Calculated properties

the reactant complex of the gas-phase protolysis MoO2Br2 + CH3CH(CH3)OH → MoO2(CH3CH(CH3)O)Br + HBr (S = 0) was studied in ωB97X-D3(BJ), where its Mo-Br distance (bond that the reaction breaks) equals 2.45 Å, its Mo-Br Mayer bond order (bond that the reaction breaks) equals 0.92, its H-O distance (bond that the reaction breaks) equals 0.97 Å, its H-O Mayer bond order (bond that the reaction breaks) equals 0.94, its Mo-O distance (bond that the reaction forms) equals 2.35 Å and its Mo-O Mayer bond order (bond that the reaction forms) equals 0.23.
the reactant-side complex (gas-phase insertion, MoO2Br2 + SiF2 → MoO2(SiBrF2)Br) (S = 0) was studied in ωB97X-D3(BJ), where its Mo-Br distance (bond that the reaction breaks) equals 2.37 Å, its Mo-Br Mayer bond order (bond that the reaction breaks) equals 1.14, its Mo-Si distance (bond that the reaction forms) equals 3.15 Å, its Mo-Si Mayer bond order (bond that the reaction forms) equals 0.12, its Si-Br distance (bond that the reaction forms) equals 4.11 Å and its Si-Br Mayer bond order (bond that the reaction forms) equals 0.00.
Within ωB97X-D3(BJ), the transition state of the gas-phase ligand metathesis of MoO2Br2 with BCl3 yielding MoO2BrCl and BBrCl2 (S = 0 pathway, step 1 of 2) is found to have a Mo-Br distance (bond that the reaction breaks) of 2.51 Å, a Mo-Br Mayer bond order (bond that the reaction breaks) of 0.78, a B-Cl distance (bond that the reaction breaks) of 1.86 Å, a B-Cl Mayer bond order (bond that the reaction breaks) of 0.95, a Mo-Cl distance (bond that the reaction forms) of 2.70 Å and a Mo-Cl Mayer bond order (bond that the reaction forms) of 0.41.
Within ωB97X-D3(BJ), gaseous MoBr(CO)2⁻ (triplet, anion of: bromodicarbonylmolybdenum) is found to have a Mo-Br distance of 2.557 Å, a Mo-C distance (center to ligand) of 1.908 Å, a Br-Mo-C angle of 144 degrees and a C-Mo-C angle of 71 degrees.